First-principles data

[r2SCAN+rVV10] amorphous SiO2 surface with an OH density of 4.1 nm⁻², reaction Hhfac → hfac* + H* (by O-H scission, opening one of the surface's Si-O bonds; Hhfac = hexafluoroacetylacetone (enol)), 1.45 nm² cell (remark: this method missed its lab check on barriers; one patch of a glass that a learned potential made; the slab has a lower form): activation barrier (from the adsorbed state) = 1.03 eV, transition-state energy (relative to the separated reactants) = 0.11 eV
[RPBE//r2SCAN+rVV10] H-terminated Si(111) with one H per top-layer Si atom, etch step (*Si)3SiH + H2(g) → (*Si)2SiH2 + *SiH (H2 breaking the Si-Si back bond), 1.15 nm² cell (remark: r2SCAN+rVV10 missed its lab check on barriers): activation barrier (from the adsorbed state) = 2.90 eV, transition-state energy (relative to the separated reactants) = 2.90 eV, reverse barrier = 1.79 eV